DFT results

According to r2SCAN, In solute at the Σ9(221)[1-10] STGB in bcc Mo (substitutional at a Mo site 0.8 Å from the GB plane, one solute per 0.89 nm²) (remark: this method missed its lab check) has a segregation energy relative to a substitutional site in bulk Mo (negative = favorable segregation) of -0.65 eV.

At the r2SCAN with semicore states level, an O atom (bonded to 2 Ga and 1 Zn at 1.89 to 1.97 Å) in low-density amorphous InGaZnO4 (5.53 g/cm³) (quenched sample no. 7, free of defects) (remark: such values missed their lab check; a learned potential made the glass) shows a ¹⁷O quadrupolar coupling constant C_Q of 5.08 MHz.

At the r2SCAN on HSE06 geometries level, Si-site Tc in α-quartz silicon dioxide (charge +2, spin 1/2, about C2 symmetry, nucleus: Si with 4 O at 1.58 to 1.74 Å, 3.28 Å from the atom with the most spin, mean of 2 alike) (remark: the isotropic part lacks core polarization) shows an isotropic hyperfine constant a(²⁹Si) of -3.36 MHz and an anisotropic HF interaction constant b for ²⁹Si (defined by A∥ = a + 2b) of -0.92 MHz.

At the r2SCAN+rVV10 level, the reaction Si-C + H2S → Si-SH + H-C of one molecule with one Si-C bond in amorphous SiCN:H dielectric whose H atomic fraction is 39% (represented by Si36N22C28H54) (Si–C scission at a site chosen as representative, 1.85 Å bond, target Si bound to 1 H, 1 N and 2 C, leaving-group C to 1 H and 3 Si at 106°, 110° and 116° to the cleaved bond) (remark: this method missed its lab check on reaction energies; the glass is a bond-switching model) shows a net reaction energy E_rxn (reference: molecule in vacuum and empty glass matrix, negative values favorable) of 1.26 eV.

At the rev-vdW-DF2 level, the reaction TaBr* + H* → Ta* + HBr* on N-terminated ε-TaN(10-11) (remark: this method puts whole depositions too far uphill) shows an energy change of the surface reaction, each species adsorbed on its own of 3.13 eV.

At the r2SCAN on HSE06 geometries level, Si-site Cu in 4H-silicon carbide (4H polytype, charge +1, spin 1, on the hexagonal site of Si, about C1 symmetry, nucleus: C with 4 Si at 1.88 to 1.89 Å, 2.98 Å from the atom with the most spin) shows a Voronoi spin population of the atom of 0.042 electrons.

At the HSE06 ΔSCF on r2SCAN+rVV10 geometries level, a surface O atom (bonded to 4 Zn; 1.7 Å below the adsorbate-free surface's top heavy atom) beside reacted HCOOH (split into CHO2 (on Zn) and H (on O)) on fluorinated wurtzite ZnO(10-10), with 11.9 F per nm² (adsorbed at an areal density of 0.75/nm²) (remark: its lab check passed, but had no case like this; the surface is metastable, as it has a lower form; other products may be lower) shows an O 1s BE (vs. E_vac of the adsorbate-free surface, one-point calibration to experiment) of 537.28 eV and an O 1s chemical shift referenced to the substrate's own O 1s line of 0.03 eV.

At the r2SCAN+rVV10//rev-vdW-DF2 level, the dissociation of Al(N(CH3)2)3F* into Al(N(CH3)2)2F* and N(CH3)2* on Al/Ir-terminated IrAl(110) (remark: the same calculation in rev-vdW-DF2 missed its lab check) shows a transition-state energy relative to the adsorbed reactant of 0.58 eV.

According to transition-state theory on rev-vdW-DF2//r2SCAN+rVV10 (no better than guessing on published processes), the initial uptake of Mo(CO)6 after the inhibitor hexafluoroacetylacetone (enol) (100 Pa; a layer with a one-molecule gap in each cell wherever it stays) on bare Mo(110) versus amorphous SiO2 with 4.1 OH per nm² (precursor at 10 Pa) (remark: this method missed its lab check on sticking probabilities; first steps on ideal surfaces, not a film's selectivity; one patch of a glass that a learned potential made; the slab has a lower form; this approach missed its lab check on selectivity; uptake on Mo(110) is rough) has a log10 of the relative uptake rate on Mo(110) versus SiO2 at 150 °C of 8.7, a log10 of the relative uptake rate on Mo(110) versus SiO2 at 250 °C of 6.7 and a log10 of the relative uptake rate on Mo(110) versus SiO2 at 350 °C of 5.5.

According to RPBE on rescaled rev-vdW-DF2 geometries, Ta in place of one Ti atom in the top plane of the Ti(0001) surface (remark: the same calculation in rev-vdW-DF2 missed its lab check on pure metals; magnetic, but relaxed without spin; reference state: magnetic, but relaxed without spin) has a segregation energy relative to the equivalent site 4.5 Å below the surface (negative if this site is favored) of 0.12 eV.

At the HSE06 on r2SCAN geometries level, an In atom (bonded to 6 O; 3.96 Å from the defect) at an O vacancy holding one H (charge +1; as H on metal; the missing O was bonded to 3 In; nearest metals In at 1.9 Å, In at 2.2 Å, In at 2.8 Å, In at 3.3 Å and In at 3.6 Å) in amorphous oxide with a metal composition of In:Ga:Zn = 10:1:1 (remark: such values missed their lab check, which had only other elements; a learned potential made the glass) shows a quadrupole coupling constant C_Q of ¹¹⁵In of 173 MHz.

According to r2SCAN+rVV10, an isolated slab of 6 cation layers cut parallel to the (-201) plane of β-Ga2O3 (space group C2/m) (indices based on a 12.2 × 3.0 × 5.8 Å unit cell, 2×1 supercell, coverage of 4 HF per 45 Å² on each side) (remark: not checked against measurements) has a surface relaxation of the metal-layer spacing d_1,2 compared with the bulk crystal (first layer outermost, mean of both surfaces) of 12.1 %, a surface relaxation of the metal-layer spacing d_2,3 compared with the bulk crystal (first layer outermost, mean of both surfaces) of -2.1 % and a surface relaxation of the metal-layer spacing d_3,4 compared with the bulk crystal (first layer outermost, mean of both surfaces) of 1.4 %.

At the HSE06-D3(BJ)//r2SCAN+rVV10 level, the reaction Al* + 3 H(Me2amd)(g) → Al vacancy holding 3 H + Al(Me2amd)3(g) (Me2amd = N,N'-dimethylacetamidinate) at a top Al atom (originally bonded to 3 O) on amorphous Al2O3 at zero adsorbate coverage (1.11 nm² surface cell) (remark: r2SCAN+rVV10 missed its lab check on which materials etch; one patch of a glass that a learned potential made) shows an energy of the overall reaction per atom removed of -1.73 eV.

At the RPBE + transition-state theory with r2SCAN vibrations level, Zr vacancy in ZrSi2 [Cmcm] (remark: the same calculation in r2SCAN missed its lab check on diffusion in compounds; a lower path may exist) shows a log10 of the defect diffusion coefficient along the a axis in cm²/s at 300 °C of -41.3.

According to LDA on r2SCAN+rVV10 geometries, a free-standing Hf0.5Zr0.5O2 slab (parent phase: polar orthorhombic Pca21, orientation: (001), cation layers: 8) ([001] polar axis, layer-by-layer Hf/Zr ordering, H2O adsorption on both faces (2 per face per 26 Å²), faces assigned by as-cut polarity) (remark: not checked against measurements; the film left that phase as it relaxed, and what it became depends on the search; sensitive to the arrangement of H) has a vacuum level difference between the polar faces (positive minus negative) of 0.00 eV.

At the CCSD(T)//PBE0-D3(BJ) level, the gas-phase reaction PH2(tBu) + NH3 → PH(tBu)(NH2) + H2 (remark: not checked against measurements) shows an enthalpy of reaction at 298 K of 21.7 kJ mol⁻¹.